Task: estimate the WC result for HfN (#186) (remark: doubtful).
Answer: mean carrier speed at the Fermi energy 4.169 10⁵ m/s

Q: What does r2SCAN give for In (#141) (remark: doubtful)?
A: The mean carrier speed at the Fermi energy is 12.96 10⁵ m/s.

Task: estimate the PBE result for InGaNSb (#160) (+0.8% biaxial strain parallel to (0001)) (remark: doubtful).
Answer: mean carrier speed at the Fermi energy 4.073 10⁵ m/s

Task: estimate the r2SCAN result for GeSb (#225).
Answer: mean carrier speed at the Fermi energy 14.96 10⁵ m/s